First-principles data

* CdSSeZn in R3m, no. 160, -4.5% uniaxial strain parallel to [0001]: PET-MAD-S 1.6 (machine-learned potential) mean atomic volume 23.6 Å³/atom
* Mg5S4Te in R3m: r2SCAN+D3(BJ) calculated band gap 1.84 eV
* CGe3Pb3Sn in P3m1, no. 156: AM05 D(E) averaged from about 0.2 eV below to about 0.2 eV above EF 0.253 states/eV per atom
* alpha-CW2 in P-3m1, no. 164: r²SCAN formation enthalpy 0.03 eV atom⁻¹; vs experimental value: formation enthalpy = -26.4 kJ/mol (298 K)
* Cd2ScZn in F-43m, no. 216: GGA-PBEsol bulk modulus 80 GPa
* Ni2RuSi3 in P4/mmm, no. 123: AM05 D(E) averaged from about 0.2 eV below to about 0.2 eV above EF 0.281 states/eV per atom
* Fe2MnRh3Zr6 in Cmmm, no. 65: PBEsol+DMFT calculated band gap 0.00 eV
* MgSr2Zn in P4/mmm, no. 123: HSE calculated band gap 0.00 eV
* BaAlGaB2O7 in R3: HSE calculated band gap 6.11 eV
* Sm3CoSn in Pm-3m: PBEsol+SOC (remark: doubtful) D(E) averaged from about 0.2 eV below to about 0.2 eV above EF 5.351 states/eV per atom, largest local magnetic moment (spin contribution) 5.428 Bohr magnetons, maximum absolute m_orb over all atomic sites 1.794 Bohr magnetons
* C4Si3Ti in Amm2, no. 38: PET-OMat-S (machine-learned potential) min. optical phonon freq. at Γ (imag. as negative) 184.6 cm⁻¹, mean phonon thermal conductivity κph at a temperature of 300 K 105.2 W/mK, average lattice thermal conductivity of the isotopically pure crystal at 300 K 115.4 W/mK
* AlCl6In in C2, no. 5, biaxial ε∥ = +1%, (001) plane: M06-SX calculated band gap 5.63 eV
* chalcopyrite GaInSb2: r²SCAN (remark: doubtful: the gap is so narrow that the bands may be inverted) CBM effective mass 0.01 m₀; vs experimental value: Ga0.5In0.5Sb (alloy, F-43m): electron mass = 0.058 m_e (polycrystal, 5.7e+18 carriers per cm³, 300 K, n-type)
* Cu4InLi in F-43m, no. 216: GGA-PBEsol formation enthalpy -0.09 eV atom⁻¹
* CsLi2RbTe2 in P4mm, no. 99: DFT-LDA formation enthalpy -1.12 eV atom⁻¹
* stannite-type Cu2SiTe4Zn: HSE calculated minimum vertical band gap 1.174 eV; vs experimental value: band gap = 1.47 eV (tetragonal)
* YBC in P-6m2: HSE D(E) averaged from about 0.4 eV below to about 0.4 eV above EF 0.106 states/eV per atom, highest Γ-point phonon frequency of the simulation cell 826.7 cm⁻¹
* Li5AgCu4 in Cmmm, -2.25% uniaxial strain along [100], other dimensions held: r²SCAN D(E) averaged from about 0.2 eV below to about 0.2 eV above EF 0.291 states/eV per atom, uniaxial stress (+ tensile, − compressive) -2.073 GPa
* W, [110] axis strained by +2.25%, remaining dimensions unchanged: GGA-PBEsol ρ(300 K) 5.7 μΩ-cm; vs experimental value: unstrained W (body-centered cubic, Im-3m): resistivity = 5.5 μΩ cm
* B2HfO6Pb in R-3, no. 148: MS-B86bl mean atomic volume 12.6 Å³/atom
* HfN6Nb2Ti2Zr in Amm2, no. 38: AM05 (remark: doubtful: it includes the strain energy of another functional's geometry) formation enthalpy -1.58 eV atom⁻¹
* AuNi2In in F222: r²SCAN mean atomic volume 14.5 Å³/atom
* half-Heusler PbPtZr: HSE calculated minimum vertical band gap 2.046 eV
* VCuPd2 in I-4m2: HSE D(E) averaged from about 0.2 eV below to about 0.2 eV above EF 0.311 states/eV per atom, spin polarization around the Fermi energy 12.04 %, largest local magnetic moment (spin contribution) 2.133 Bohr magnetons
* WMo2 in P4/nmm, on the lattice of TaMo2: HSE calculated band gap 0.00 eV
* Cd3Mg2SeTe4 in I-4m2, no. 119, pressure: 2 GPa: M06-SX calculated minimum vertical band gap 2.152 eV
* Al3InTi6Zn2 in I4mm, no. 107: GGA-PBEsol mean atomic volume 15.9 Å³/atom
* N2ScTa in P63/mmc, no. 194: r2SCAN+SOC formation enthalpy -1.87 eV atom⁻¹
* Hf2Se4BrCl3 in P1: PET-OMAD-S+D3(BJ) (machine-learned potential) formation enthalpy -1.32 eV atom⁻¹
* AgAlAu2 in R-3m, no. 166: GGA-PBEsol elastic stiffness coefficient c13 119.1 GPa, elastic stiffness coefficient c33 225.5 GPa, elastic stiffness coefficient c44 41.30 GPa, directionally averaged bare plasma frequency 6.220 eV, Drude ħω_p (ab-plane component) 6.128 eV, ωp ∥ c 6.399 eV
* Cd2In6Y3Zn in C2/m, no. 12: MACE-MPA-0 (machine-learned potential) isotropic shear modulus μ (Hill approximation) 33.36 GPa, aggregate Young's modulus Y (VRH) 83.51 GPa, highest Γ-point phonon frequency of the simulation cell 159.6 cm⁻¹, energy relative to the composition-weighted average of YZnIn2 and YCdIn2 in their P4/mmm forms 2.052 meV per atom, VRH Poisson's ratio 0.252, polycrystalline P-wave velocity 3.755 km/s
* AgBiSCl2 in Cmcm: PET-OMAD-S (machine-learned potential) bulk modulus 46 GPa